Task: estimate the GGA-PBEsol result for V10NiPt in P-1.
Answer: polycrystalline shear wave velocity 3.037 km/s and elastic Debye temperature θ_D 433.7 K

Q: What does PET-MAD-S 1.6+D3(BJ) (machine-learned potential) give for BiZn₃Ca₃Sb₂H₃ in R3, No. 146?
A: The polycrystalline shear wave velocity is 2.301 km/s and the elastic Debye temperature θ_D is 283.0 K.